DFT results

At the DFT (PBEsol) level, trigonal Sn4Ge9Si3 (No. 156) (uniaxial strain ∥ [0001]: +3%) shows an E(ε) − E(0) of 8.436 meV atom⁻¹ and a uniaxial stress σ (positive in tension) of 3.473 GPa. According to PET-OMAD-S (machine-learned potential), tetragonal Li6ZnO4 (No. 137) (+1.5% (001) biaxial strain, out-of-plane dimension fixed) has an E(ε) − E(0) of 2.731 meV atom⁻¹ and an average in-plane stress (tensile positive) of 3.199 GPa.